Ba6ZrS8 (Fm-3m), neutral Ba vacancy defect, 30-atom supercell, elemental reference states | r2SCAN+D3(BJ)-ATM | energy of formation 7.89 eV
Cs3LaI6 (P42/m), K incorporated on the Cs sublattice (next to 2 Cs and 8 I), site fraction 1/12 | r²SCAN | substitution energy E_sub 0.36 eV
Rb3Na6SbAs2O12 (I222) | MACE-MPA-0 (machine-learned potential) | mean atomic volume 17.1 Å3/atom
SnTe2 (P-3m1) | GGA-PBEsol | electronic density of states near the Fermi level (within about 0.2 eV) 0.544 states/eV per atom | avg. Fermi velocity vF 9.247 10⁵ m/s
Ti2ZnN (P63/mmc) | LDA | electronic density of states near the Fermi level (within about 0.4 eV) 0.567 states/eV per atom
TiSnSe4 (P2/c), sheet, 2 layers | LDA | calculated bandgap 0.22 eV
CaPtSi (P21/c), (010) facet, 11.5 Å thick | MS1 (remark: doubtful: it includes the strain energy of another functional's geometry) | surface energy 1.10 J m⁻²
Hf3Co8Cu (R3m), neutral Co vacancy defect (site 2 of 4), 36-atom supercell, elemental reference states | GGA-PBEsol | energy of formation 2.03 eV